Q: What does r2SCAN give for KLaSiS4 (P21, no. 4)?
A: The energy of the next band above the CBM at the same k-point, relative to the CBM is 0.43 eV, the smallest separation ΔE_min to the next band for near-edge hole states is 0.11 eV, the lowest hole effective mass in any crystal direction is 0.36 mₑ, the depth of the highest opposite-spin valence state below the valence band maximum is 0.00 eV and the separation ΔE between the top valence band and the next lower band at the hole band edge is 0.26 eV.